Simulation summary

Within PBE, the (0 0 1) surface of HfP (hafnium monophosphide) (space group Fm-3m, #225) (film 10.5 angstroms in thickness) is found to have a near-Fermi-level density of states (DOS, window half-width ≈ 0.2 eV) of 0.584 states/eV per atom.
The (0 1 0) surface of ZnAsS (space group Pnma, #62) (film 5.5 angstroms in thickness) was studied in LDA, where its near-Fermi-level density of states (DOS, window half-width ≈ 0.2 eV) equals 0.355 states/eV per atom.
Within PBEsol, the (1 1 0) surface of Fe2PtCo (space group Pmmm, #47) (film 4.2 angstroms in thickness) is found to have a near-Fermi-level density of states (DOS, window half-width ≈ 0.2 eV) of 0.933 states/eV per atom, a spin polarization near E_F of -55.36 % and a maximum spin magnetic moment on a single atom of 2.940 μ_B.
NbSeTe (space group P63mc, #186) was studied in PBE+D3(BJ), where its near-Fermi-level density of states (DOS, window half-width ≈ 0.2 eV) equals 0.994 states/eV per atom.
Within vdW-DF, the (1 1 0) surface of WGeSi (space group I4mm, #107) (film 6.9 angstroms in thickness) (remark: doubtful) is found to have a near-Fermi-level density of states (DOS, window half-width ≈ 0.2 eV) of 0.599 states/eV per atom.
The (1 0 0) surface of TaReSi4 (space group C2/m, #12) (film 15.8 angstroms in thickness) was studied in PBE, where its near-Fermi-level density of states (DOS, window half-width ≈ 0.2 eV) equals 0.365 states/eV per atom.
ordered W0.8Mo0.2 (space group Fmmm, #69) was studied in PBE, where its near-Fermi-level density of states (DOS, window half-width ≈ 0.2 eV) equals 0.499 states/eV per atom.
The (0 1 0) surface of PtPdGe2 (space group P21/m, #11) (film 5.5 angstroms in thickness) was studied in PBE, where its near-Fermi-level density of states (DOS, window half-width ≈ 0.2 eV) equals 0.466 states/eV per atom.
Within AM05, CrTaO4 (chromium(III) tantalate) (space group Cmmm, #65) is found to have a near-Fermi-level density of states (DOS, window half-width ≈ 0.2 eV) of 0.141 states/eV per atom, a spin polarization near E_F of 98.13 % and a maximum spin magnetic moment on a single atom of 2.332 μ_B.
The (1 1 0) surface of ordered Mg0.5Cd0.5 (space group Pmma, #51) (film 8.2 angstroms in thickness) was studied in PBE, where its near-Fermi-level density of states (DOS, window half-width ≈ 0.2 eV) equals 0.380 states/eV per atom.
Within LDA, the (100) surface of C54 TiSi2 (space group Fddd) (7.1 Å film) is found to have a near-Fermi-level density of states (DOS, window half-width ≈ 0.2 eV) of 0.643 states/eV per atom.
Within PW91, the (1 0 0) surface of CoCuSi2 (space group Pmn21, #31) (film 12.0 angstroms in thickness) is found to have a near-Fermi-level density of states (DOS, window half-width ≈ 0.2 eV) of 0.478 states/eV per atom.
The (1 0 0) surface of ordered Zr0.5Ti0.5GeSi (space group C2, #5) (film 4.4 angstroms in thickness) was studied in PBEsol, where its near-Fermi-level density of states (DOS, window half-width ≈ 0.2 eV) equals 0.575 states/eV per atom.
Within PBE, a thin film exposing the (001) face of TiC (titanium(IV) carbide) (roughly 9 angstroms thick) is found to have a near-Fermi-level density of states (DOS, window half-width ≈ 0.2 eV) of 0.173 states/eV per atom.
The (100) surface of gamma-TiCu (space group P4/nmm) (7.8 Å film) was studied in PBEsol, where its near-Fermi-level density of states (DOS, window half-width ≈ 0.2 eV) equals 0.998 states/eV per atom.
The (11-20) surface of HfNbW2C3 (space group R3m, #160) (film 6.3 angstroms in thickness) was studied in PBE, where its near-Fermi-level density of states (DOS, window half-width ≈ 0.2 eV) equals 0.536 states/eV per atom.